Crystal, Space group, Functional, Hole mass (harmonic mean over directions) [m_e], Largest spin moment on one atom [μB]
AgCuCr2O4, #12, DFT (PBEsol), 1.239, 2.363